Task: estimate the HSE06 hybrid DFT result for Be₂Ge₂AsP₃ (11-1) (space group C2) (top layer As, then BeGe, from the bulk band edges).
Answer: electron affinity 4.1 eV

Task: estimate the r2SCAN meta-GGA result for a neutral Ca vacancy in CaGe4O9 (space group C2) (Ca-rich).
Answer: defect formation energy 11.6 eV

Task: estimate the r²SCAN+rVV10 with HSE06 band edges result for a missing Te atom in ordered GeTe₀.₂₅Se₀.₇₅ (space group Pmn2₁) (at the allowed chemical potentials that minimize its formation energy) (remark: further charges may be stable; By its imaginary polar vibration the perfect crystal would distort at 0 K, and these numbers are for the undistorted form).
Answer: formation energy with Fermi level in mid gap 1.26 eV

Task: estimate the r2SCAN meta-GGA result for LaRh₂P₂ (100) (space group P4/nmm) (top layer LaRh₂P₂, then LaRh₂P₂).
Answer: work function 3.9 eV